First-principles data

Task: estimate the rev-vdW-DF2 result for Br4Ge3P4Si [C2].
Answer: average bond length from Si to its 2 closest atoms 2.225 angstrom and average bond length from Ge to its 2 closest atoms 2.229 angstrom